DFT results

| Crystal | Space group | Case | Method | Result |
|---|---|---|---|---|
| cubic NpO6Tl3 | Fm-3m | - | r2SCAN | volume 15.8 Å³ per atom |
| monoclinic BaCu8Mg2O26V6 | Pm | - | r2SCAN | formation energy -1.99 eV per atom |
| monoclinic O6PmPr2Rb3 | C2/m | - | r2SCAN | electron mass (at 4° from [10−1]) 0.63 m_e; electron mass (across that direction) 0.62 m_e |
| orthorhombic Al2NiZr | Cmcm | - | r2SCAN | volume 15.6 Å³ per atom |
| Hf3Zr3NiSb2 | P-62m | - | r2SCAN | elastic constant (C11) 230 GPa; elastic constant (C12) 84.4 GPa; elastic constant (C13) 82.5 GPa; elastic constant (C33) 193 GPa; elastic constant (C44) 91.9 GPa |
| BaSrMnSe3 | Pnma | - | r2SCAN+rVV10 | nearest neighbours (Mn–Se) 2.51 Å; nearest neighbours (Sr–Se) 3.06 Å; nearest neighbours (Ba–Se) 3.28 Å |
| tetragonal In5Zr2 | P4/mbm | - | r2SCAN | interband ε2 (0.5 eV) 57; interband ε2 (0.75 eV) 36; interband ε2 (1 eV) 39; interband ε2 (1.25 eV) 33; interband ε2 (1.5 eV) 31; interband ε2 (2 eV) 21 |
| orthorhombic Au5Ba6P | Immm | - | r2SCAN | interband ε2 (3 eV) 4.2; interband ε2 (5 eV) 5.6 |
| orthorhombic Bi2CuInSe5 | Cmc21 | - | r2SCAN+rVV10 | nearest neighbours (Cu–Se) 2.39 Å; nearest neighbours (In–Se) 2.65 Å; nearest neighbours (Bi–Se) 2.75 Å |
| Na3Pb2TaSe6 | C2/m | - | r2SCAN+rVV10 | volume 25.3 Å³ per atom |
| triclinic K2O5Se2 | P1 | - | r2SCAN | nearest neighbours (Se–O) 1.65 Å; nearest neighbours (K–O) 2.61 Å |
| triclinic C7H7N5O3 | P-1 | - | r2SCAN+rVV10 | electrons per atom (filled shells, N 2p) 3.6; band centre from the valence band top (filled shells, N 2p) -5.37 eV |
| rhombohedral Cu3GeMg2 | R-3m | - | r2SCAN | mean Bader basin volume (Mg) 6.1 Å³; mean Bader basin volume (Cu) 17.8 Å³; mean Bader basin volume (Ge) 21.7 Å³ |
| monoclinic CoGe | C2/m | - | r2SCAN | electrons per atom (filled shells, Co 3d) 8.0; band centre from the Fermi level (filled shells, Co 3d) -1.80 eV; electrons per atom (filled shells, Ge 4s) 1.5; band centre from the Fermi level (filled shells, Ge 4s) -9.12 eV; electrons per atom (filled shells, Ge 4p) 2.8; band centre from the Fermi level (filled shells, Ge 4p) -4.08 eV |
| triclinic C13H6CrO5 | P-1 | - | r2SCAN+rVV10 | formation energy -0.29 eV per atom |
| monoclinic Sb3Se4 | C2/m | - | r2SCAN+rVV10 | reflectance (450 nm) 65 %; reflectance (550 nm) 62 %; reflectance (633 nm) 60 %; reflectance (650 nm) 61 % |
| tetragonal Ca2P2Pd5 | P4/mmm | - | r2SCAN | unscreened plasma energy of free electrons 3.08 eV; least unscreened plasma energy over polarisations 2.91 eV; lowest plasmon 13.37 eV; plasmonic quality −ε1/ε2 at 633 nm 0.29; sunlight absorbed by an opaque piece 41 %; daylight through a 10 nm film 24 % |
| tetragonal GaHf2Pt2Sb | I-42d | - | r2SCAN | elastic constant (C11) 224 GPa; elastic constant (C12) 119 GPa; elastic constant (C13) 118 GPa; elastic constant (C33) 222 GPa; elastic constant (C44) 79.8 GPa; elastic constant (C66) 79.6 GPa |
| La3Mg2Al | P4/mmm | - | r2SCAN | elastic constant (C11) 49.9 GPa; elastic constant (C12) 30.0 GPa; elastic constant (C13) 31.3 GPa; elastic constant (C33) 48.8 GPa; elastic constant (C44) 37.0 GPa; elastic constant (C66) 37.7 GPa |
| orthorhombic AlPtSrZn2 | Imm2 | - | r2SCAN | formation energy -0.60 eV per atom |
| orthorhombic CuKS3U | Cmcm | - | r2SCAN | field gradient Vzz (K) -0.56 ×10²¹ V/m²; field gradient's asymmetry (K) 0.12; quadrupole coupling size (K) 0.822 MHz; highest NQR line (K) 0.412 MHz; field gradient Vzz (Cu) 0.72 ×10²¹ V/m²; field gradient's asymmetry (Cu) 0.31 |
| HfBeB | P-6m2 | - | r2SCAN | wavelength (dip in reflectance) 420 nm; reflectance (dip in reflectance) 19 % |
| Ti3Ir2Zn3 | P-62m | - | r2SCAN | absorption of a small sphere in water (400 to 700 nm) 13 μm²/μm³; absorption of a small sphere in water (700 to 1350 nm) 4.5 μm²/μm³ |
| monoclinic CuIrRh6 | C2/m | 193Ir Mössbauer spectrum | r2SCAN | isomer shift against Ir metal (Ir) 0.83 mm/s |